Compound, Space group, Case, Method, Remark, Result
tetragonal HgCdSe2(1 0 1), I-42d, "half a plane of Hg termination above Se and Cd, from the bulk band edges", hybrid DFT (HSE06), -, VBM depth below vacuum 6.21 eV
orthoenstatite-type MgGeO3, -, "missing oxygen atom, 8c site (0.03, 0.69, 0.49), most favorable growth conditions for this defect", r²SCAN with HSE06 band edges, further charges may be stable, formation energy at the VBM for charge state +2 -4.02 eV; formation energy at the VBM for charge state +1 -1.18 eV; formation energy at the VBM for charge state 0 0.91 eV